HSE06 run on zinc-blende GaAs in F-43m, vanadium substitutional on gallium, charge -1, spin 3/2, about C3v symmetry, nucleus: As with 3 Ga at 2.42 Å and 1 V at 2.50 Å, 2.5 Å from the atom with the most spin finished: ⁷⁵As NQCC = -120 MHz, quadrupolar asymmetry parameter ηQ = 0.00, integrated spin magnetization in the atom's Voronoi volume = -0.008 electrons, PAW-sphere s spin population of the atom = -0.004 electrons, p-projected spin magnetization within the atom's PAW sphere = -0.030 electrons, Nd↑ − Nd↓ in the atom's PAW sphere = 0.005 electrons
LAK on r2SCAN geometries run on amorphous Ga2O3, Ga atom (bonded to 6 O; 3.82 Å from the defect) at an O vacancy holding two H (charge +2; as one H on metal and a hydroxyl; the missing O was bonded to 3 Ga; nearest metals Ga at 1.8 Å, Ga at 1.8 Å, Ga at 2.3 Å, Ga at 2.9 Å and Ga at 3.3 Å) (remark: such values missed their lab check; a learned potential made the glass; the sign means little, as η is near 1) finished: ⁷¹Ga quadrupole coupling C_Q (eQV_zz/h) = -12.9 MHz
RPBE//r2SCAN+rVV10 run on β-Si3N4(0001) with NH2 at 6.0 × 10¹⁴ cm⁻² and NH at 6.0 × 10¹⁴ cm⁻², reaction N-H* + N-Si(NH2)3* → (N)2Si(NH2)2* + NH3 (condensation; following N-H* + SiCl4 → N-SiCl3* + HCl and then N-SiCl3* + NH3 → N-SiCl2(NH2)* + HCl and then N-SiCl2(NH2)* + NH3 → N-SiCl(NH2)2* + HCl and then N-SiCl(NH2)2* + NH3 → N-Si(NH2)3* + HCl; the grafted Si is bonded to one NH of the surface), simulation cell of area 1.50 nm² (remark: not checked against measurements; a higher saddle may lie on the way; the by-product is still bonded) finished: reverse activation energy relative to the adsorbed products = 0.22 eV
TASK run on O vacancy close to the Ge(111)/GeO2 interface, layer: amorphous GeO2, distance from interface 1: 3.0 Å, bonded atoms: 2 Ge (remark: one site in one model; one charge is only metastable; the same calculation in HSE06 missed its lab check) finished: thermodynamic charge-state transition energy (+1/0) from the top of the germanium valence band = -2.25 eV